Computed values

According to r²SCAN+rVV10, the reaction HF(g) → HF(surface, split or whole) on structurally rearranged OH-functionalized amorphous Al2O3 that has adsorbed 5.4 HF molecules per square nanometer (surface area of 1.11 nm² per cell) (remark: not checked against measurements; a rebuilt layer, which a real surface needn't reach; one patch of a glass that a learned potential made) has a mean reaction energy between zero coverage and this coverage of -1.46 eV and a coverage-averaged reaction energy, 3.6 nm⁻² → this coverage of -1.32 eV.
According to r²SCAN+rVV10, Si2Cl6 adsorbed on a full inhibitor layer of (dimethylamino)trimethylsilane (bound by SiMe3(NMe2) + H* → SiC3H9* + C2H7N; 2.8 per nm²), less one molecule per cell, on non-crystalline SiO2 with 4.1 surface OH groups per square nanometer (A = 1.45 nm² per cell) (remark: not checked against measurements; one patch of a glass that a learned potential made; the slab has a lower form) has an energy change on adsorption of the intact molecule (negative if bound) of -0.57 eV.
At the LDA level, ZrO2 + 3.12 at.% Mg (cation basis), orthorhombic Pbca, antipolar, with 1.56% of O sites empty to balance the dopant charge (coherent with the (001) plane of the polar phase at -2% biaxial strain, in its own most stable orientation, one SQS supercell (Zr31MgO63)) (remark: not checked against measurements) shows a calculated VBM–CBM gap (counting any defect levels) of 3.6 eV.
At the r²SCAN+rVV10 level, HNMe2 adsorbed on bare CoSi2(111), ending in a Si-Co-Si trilayer (coverage 0.91 × 10¹⁴ cm⁻², molecular state) shows a total Bader charge summed over the adsorbate atoms, net of nuclear charge of -0.02 e and an adsorbate-induced work function change of -1.29 eV.